HSE06 run on PbMn2Cl6(11-20) slab [#162], 12.9 Å film finished: ionization energy = 7.38 eV
sX-LDA run on RbGeSbBr6(11-20) slab [#149], 3.6 Å film finished: ionization energy = 6.68 eV
r²SCAN run on WTiO4, (110) film, about 7 Å thick ({100} on the underlying tetragonal axes), with Se for the outermost O finished: ionization energy = 5.41 eV
r²SCAN+D3(BJ) run on Cu2GeS2Se(010) slab [#44], 22.4 Å film finished: ionization energy = 4.69 eV
HSE06 run on ZrTeS4, neutral Zr-on-Te antisite in a sheet, 36-atom cell finished: ionization energy = 6.62 eV
HSE06 run on HfSnSSe3, neutral V_Se defect (site 3 of 3) in a sheet, 24-atom cell (remark: doubtful) finished: ionization energy = 6.22 eV
mTASK run on LaBiO2Se(010) slab [#11], 8.1 Å film finished: ionization energy = 4.13 eV
HSE06+D3 run on SbS2 [#12], sheet, 1 layer finished: ionization energy = 5.83 eV
r²SCAN+D3(BJ)-ATM run on ZrPt4S5Se5 [#8], sheet, 1 layer (remark: doubtful) finished: ionization energy = 5.97 eV
PBEsol+D3 run on anti-K2NiF4-type K4OBr2(100) slab, 7.7 Å film finished: ionization energy = 2.19 eV
LAK run on PbAt2 [#166], sheet, 2 layers finished: ionization energy = 5.88 eV
HSE06 run on scheelite-type CsTcO4(001) slab [#88], 3.5 Å film (remark: doubtful) finished: ionization energy = 8.52 eV
HISS run on ZnAlPS(11-20) slab [#160], 17.2 Å film finished: ionization energy = 6.63 eV
MS-B86bl run on H3OBr, neutral V_H defect in a sheet, 35-atom cell (remark: doubtful) finished: ionization energy = 7.24 eV
GGA-PBEsol run on ZrCuGaSe3(010) slab [#63], 13.4 Å film finished: ionization energy = 4.43 eV
GGA-PBEsol run on CaBiO2I [Cmcm], (110) surface, 5.2 Å film finished: ionization energy = 5.24 eV